With BEEF-vdW on rescaled rev-vdW-DF2 geometries, we obtain for the (110) face of tungsten with one antimony atom incorporated substitutionally in its first atomic layer (remark: the same calculation in rev-vdW-DF2 missed its lab check on pure metals) a substitution energy E_sub with SbH3 gas minus 3/2 H2 as the Sb reservoir and solid W as the W reservoir of -2.70 eV and a seg. energy (ref. like site at depth 4.4 Å, negative favors this site) of -3.54 eV.
Calculations on substitutional Al at the Si site 4.2 Å below the Si-terminated (011) surface of MnP-type RhSi (axes b < a < c) with rev-vdW-DF2 (remark: this method missed its lab check on pure metals) yield an E_f(Al_Si) with respect to solid Al and Si of 0.22 eV.
With r2SCAN+rVV10 on rescaled rev-vdW-DF2 geometries, we obtain for Cu in place of one Mo atom 0.1 Å below the Mo/Si-terminated tetragonal MoSi2(110) surface (remark: the same calculation in rev-vdW-DF2 missed its lab check on pure metals) an E_f(Cu_Mo) with respect to solid Cu and Mo of 0.50 eV and a seg. energy (ref. like site at depth 4.6 Å, negative favors this site) of -2.99 eV.
With r2SCAN+rVV10 on rescaled rev-vdW-DF2 geometries, we obtain for Al/Ni-terminated NiAl(110) with one Al atom 4.2 Å below the surface replaced by C (C relaxes off the site) (remark: the same calculation in rev-vdW-DF2 missed its lab check on pure metals; metastable, as a structure with a displaced host atom lies lower) a substitution energy of C for Al (C referenced to gas-phase CH4 minus 2 H2, Al to solid Al) of 5.77 eV.